Simulation summary

[HSE06] Ba2O2F2 in C2/m, #12: calculated lowest direct bandgap = 4.95 eV, calculated SOC-corrected band gap = 4.95 eV, density = 5.28 g/cm^3, E_compound − E_competing phases = 22 meV per atom
[RPBE] Ni2Ir in Cmcm, (131) surface (remark: on (131), next to Ir): DFT-RPBE CH4 dissociation barrier starting from the gas-phase molecule = 0.85 eV, RPBE transition-state energy for CH4 dissociation = 0.85 eV
[r2SCAN] V20Si4C7P(2 0 1) surface in Cmm2, #35: specific surface energy = 2.73 J m-2
[r2SCAN] MoP(10-11) surface in P-6m2, #187 (remark: on the Mo side of (10−11), next to Mo): r2SCAN activation energy for dissociation of adsorbed CH4 = 0.78 eV, r2SCAN E_act for surface dissociation of CH4 (gas-phase initial state) = 0.616 eV, final-state energy for CH4 dissociation onto adjacent sites (r2SCAN) = -0.58 eV, ETS(CH4 dissociation, r²SCAN) = 0.62 eV